First-principles data

crystal & symmetry & case & functional & remark & result \\
\hline
tetragonal TaRu5Si4 & No. 123 & - & SCAN+rVV10 & - & DOS near EF (about ±0.2 eV) 0.333 states/eV per atom \\
tetragonal BaAuGa3 & No. 107 & - & HSE06 & - & DOS near EF (about ±0.2 eV) 0.354 states/eV per atom; Voigt–Reuss–Hill shear modulus 28.74 GPa; E_VRH 74.17 GPa; elastic stiffness coefficient c11 98.87 GPa; elastic stiffness coefficient c12 23.01 GPa; elastic stiffness coefficient c13 51.03 GPa \\
monoclinic W2SiGe & No. 10 & - & optB88-vdW & - & DOS near EF (about ±0.2 eV) 0.660 states/eV per atom; mean Fermi velocity ⟨vF⟩ 6.633 10⁵ m/s \\
cubic AgZnIn & No. 216 & - & HSE06 & - & DOS near EF (about ±0.2 eV) 0.312 states/eV per atom; mean Fermi velocity ⟨vF⟩ 14.21 10⁵ m/s; Voigt–Reuss–Hill shear modulus 7.48 GPa; E_VRH 21.51 GPa; elastic stiffness coefficient c11 65.12 GPa; elastic stiffness coefficient c12 54.82 GPa \\
tetragonal W2NbAl & No. 131 & - & PBEsol & doubtful & DOS near EF (about ±0.2 eV) 0.516 states/eV per atom \\
tetragonal Pd2CoAu & No. 123 & - & PBEsol & - & DOS near EF (about ±0.2 eV) 0.874 states/eV per atom; mean Fermi velocity ⟨vF⟩ 3.539 10⁵ m/s; spin polarisation in the vicinity of the Fermi level -65.33 %; Voigt–Reuss–Hill shear modulus 65.78 GPa; E_VRH 177.7 GPa; elastic stiffness coefficient c11 302.4 GPa \\
Y4O & Pm-3m & on the lattice of La4O & HSE06 & - & DOS near EF (about ±0.2 eV) 1.290 states/eV per atom \\
tetragonal Sm2ZnIn & No. 123 & - & PBEsol & - & DOS near EF (about ±0.2 eV) 4.428 states/eV per atom; mean Fermi velocity ⟨vF⟩ 0.661 10⁵ m/s; spin polarisation in the vicinity of the Fermi level 86.12 %; maximum local spin moment 5.686 μB \\
tetragonal RuRh4Al5 & No. 123 & - & MS0 & - & DOS near EF (about ±0.2 eV) 0.220 states/eV per atom \\
trigonal Y3GeTe2 & No. 164 & - & LDA & - & DOS near EF (about ±0.2 eV) 0.356 states/eV per atom \\
rhombohedral Ta2V3Cu & No. 166 & - & HSE06 & - & DOS near EF (about ±0.2 eV) 0.671 states/eV per atom; Voigt–Reuss–Hill shear modulus 84.10 GPa; E_VRH 222.4 GPa; elastic stiffness coefficient c11 311.8 GPa; elastic stiffness coefficient c12 167.8 GPa; elastic stiffness coefficient c13 133.0 GPa \\
AlB2-type CaSi2 & P6/mmm & at 10 GPa & mBEEF & - & DOS near EF (about ±0.2 eV) 0.406 states/eV per atom; mean Fermi velocity ⟨vF⟩ 6.791 10⁵ m/s \\
rhombohedral Zn3Ga5 & No. 166 & - & M11-L & - & DOS near EF (about ±0.2 eV) 0.333 states/eV per atom \\
Ti2SnSe6 & P-3m1 & - & LDA (VWN) & - & DOS near EF (about ±0.2 eV) 0.255 states/eV per atom \\
orthorhombic VGa & No. 63 & biaxially strained by +1.5% in the (001) plane, cell otherwise fixed & PBEsol & - & DOS near EF (about ±0.2 eV) 0.617 states/eV per atom; mean Fermi velocity ⟨vF⟩ 2.598 10⁵ m/s; strain energy 6.685 meV/atom; mean in-plane normal stress in the tension-positive convention 4.895 GPa \\
trigonal CuRh2 & No. 164 & in the IrRh2 lattice & HISS & - & DOS near EF (about ±0.2 eV) 0.664 states/eV per atom; mean Fermi velocity ⟨vF⟩ 5.567 10⁵ m/s \\
tetragonal MgTa2Sn & No. 123 & in the MgZr2Sn lattice & r²SCAN & - & DOS near EF (about ±0.2 eV) 0.523 states/eV per atom; mean Fermi velocity ⟨vF⟩ 4.532 10⁵ m/s; polarization-averaged intraband plasma energy 4.215 eV; ab-plane unscreened plasma frequency 3.871 eV; Drude ħω_p (c-axis component) 4.829 eV; direction-averaged ρλ 16.73 10⁻¹⁶ Ω m² \\
monoclinic VWCN & No. 6 & in the TaWCN lattice & mTASK & - & DOS near EF (about ±0.2 eV) 0.098 states/eV per atom \\
monoclinic ZrIr2SSe5 & No. 8 & - & rVV10 & - & DOS near EF (about ±0.2 eV) 0.520 states/eV per atom \\
ScAgAlSn & Pmmm & - & vdW-DF2 & - & DOS near EF (about ±0.2 eV) 0.412 states/eV per atom; mean Fermi velocity ⟨vF⟩ 6.670 10⁵ m/s; polarization-averaged intraband plasma energy 5.021 eV; direction-averaged ρλ 14.65 10⁻¹⁶ Ω m² \\
tetragonal ZrNi2B2 & No. 139 & - & LDA & - & DOS near EF (about ±0.2 eV) 0.572 states/eV per atom \\
rhombohedral Al5N2As3 & No. 160 & P = 3 GPa & HSE03 & - & DOS near EF (about ±0.2 eV) 0.035 states/eV per atom \\
tetragonal ZrCo2As2 & No. 139 & in the ZrCo2P2 lattice & r2SCAN+rVV10 & - & DOS near EF (about ±0.2 eV) 0.311 states/eV per atom; spin polarisation in the vicinity of the Fermi level -13.24 %; maximum local spin moment 0.664 μB \\
rhombohedral La2PtTe & No. 166 & - & PBEsol & - & DOS near EF (about ±0.2 eV) 0.564 states/eV per atom; mean Fermi velocity ⟨vF⟩ 3.000 10⁵ m/s; Voigt–Reuss–Hill shear modulus 26.17 GPa; E_VRH 69.29 GPa; elastic stiffness coefficient c11 97.06 GPa; elastic stiffness coefficient c12 42.09 GPa \\